DFT results

Si–H bond scission by OH⁻(aq) in the SiGe model cluster Si(GeH3)(SiH3)2–H (3 further explicit waters, etchant at 1 mol/L, associative path) was studied in ωB97M-V/SMD//B3LYP-D4 (remark: this method missed its lab check), where its electronic energy of the pre-reaction complex with respect to the separated reactants equals -21.7 kJ/mol, its TS1 electronic energy relative to the free reactants (Si-O bond forms) equals -14.3 kJ/mol, its electronic energy ΔE of the addition intermediate referenced to the free reactants equals -40.9 kJ/mol, its electronic energy of TS2 (Si–H bond cleavage and H transfer) relative to separated reactants equals 17.1 kJ/mol and its E_el(product complex) − E_el(separated reactants) equals -84.8 kJ/mol.

Within rev-vdW-DF2, AlEt3 adsorbed on bare TiN(100) (coverage 0.86 per nm², intact) (remark: the same calculation in r2SCAN+rVV10 missed its lab check; counts from the monomer, though the vapour can be largely dimers) is found to have a ΔE_ads (negative means binding) of -1.94 eV.